Zr4Hf4Sc3 in P-1, neutral Sc vacancy (next to 5 Hf, 2 Sc and 5 Zr), supercell of 44 atoms; r²SCAN; mean outward displacement of first-shell atoms from the defect site: 0.022 angstrom; largest displacement magnitude among host-lattice atoms: 0.082 angstrom
(110)-oriented Bi2Ni2ZrMg surface in I-42d, thickness t = 10.9 Å; LDA; electron work function: 4.24 eV
WO2F2 (tungsten dioxydifluoride), Nb on the W site in a sheet, dopant: Nb, 25%; HSE06; calculated occupied-unoccupied gap: 1.600 eV; total spin moment per cell: 1 Bohr magnetons; maximum spin magnetic moment on a single atom: 0.493 Bohr magnetons
Ni2Y2O7 in Fd-3m, S on the O site (next to 2 Ni), substitution level 1/28; r2SCAN+rVV10; total spin moment per cell: 4 Bohr magnetons; maximum spin magnetic moment on a single atom: 0.922 Bohr magnetons
(10-11)-oriented Co6TaGe6 surface in P6/mmm, thickness t = 11.2 Å; PBEsol; electron work function: 4.91 eV
BaAgCuSb2 in P4/nmm; r2SCAN+D3(BJ); E_f: -0.58 eV/atom
Cu2YO4 in I4_1/a, Zr on the Y site, substitution level 1/4; PBEsol; substitution energy: -0.38 eV
Pb2BaC2O6F2 in R-3m, ultrathin sheet, 1-layer; HSE06; calculated band gap Eg: 5.11 eV
Hg2Zn3Te5 in Cm; r²SCAN; E_f: -0.41 eV/atom
Al4GaIn2P7 in Cm, neutral Ga on the Al site (site 3 of 4), supercell of 28 atoms; HISS; calculated largest gap near EF: 2.444 eV; calculated occupied-unoccupied gap: 2.444 eV
Mo2W2S5Te3 in P3m1, As on the Te site (site 3 of 3), substitution level 1/9; SevenNet-l3i5+D3(BJ) (machine-learned potential); substitution energy: -0.24 eV
Al5Cu4Ru in Cm, neutral Ru on the Al site (next to 5 Al, 5 Cu and 1 Ru), 30-atom cell, μi = μi(pure element); PET-OMat-S (machine-learned potential); formation energy: 1.59 eV
ZnTa8 in I4/mmm; r2SCAN+SOC; density of states within about 0.2 eV of the Fermi energy: 0.881 states/eV per atom
AuSbS2 in P-1, (010) surface, 11.6 Å film; HSE12; electron affinity (EA): 4.18 eV
Mg14NiSn in P-6m2; HSE06; density of states within about 0.4 eV of the Fermi energy: 0.310 states/eV per atom
(100)-oriented Sr2RaF6 surface in I4/mmm, thickness t = 8.4 Å; r2SCAN+rVV10; γ_surf: 0.62 J/m2
Ti5Nb2C6N in P1, neutral Ti vacancy (site 5 of 5), 28-atom cell; r2SCAN+rVV10; density of states within about 0.4 eV of the Fermi energy: 0.224 states/eV per atom
(11-20)-oriented ZnCo3 surface in R-3m, thickness t = 5.0 Å; HSE06; electron work function: 4.10 eV
AlN in Fm-3m; GW (G₀W₀@r2SCAN); calculated band gap Eg: 6.70 eV [measured: AlN (wurtzite, P63mc): band gap = 6.2 eV (298 K)]
TaW2Mo in Imm2, (010) surface, 4.5 Å film; PBEsol; density of states within about 0.2 eV of the Fermi energy: 1.219 states/eV per atom
B20 iron monosilicide, Na on the Fe site, substitution level 1/16; MS0 (remark: doubtful: it includes the strain energy of another functional's geometry); substitution energy: 5.78 eV
Al8Mo2Ti in Cm, Fe on the Mo site (next to 12 Al), substitution level 1/10; r²SCAN; substitution energy: 1.07 eV
Mg3Au2Zn2 in Cmmm; PET-MAD-S 1.6 (machine-learned potential) (remark: without LO-TO splitting); maximum zone-center phonon frequency (no LO-TO splitting): 290 cm⁻¹
(010)-oriented BiCuSrS3 surface in P2_1/m, thickness t = 7.9 Å; PBEsol; electron affinity (EA): 3.44 eV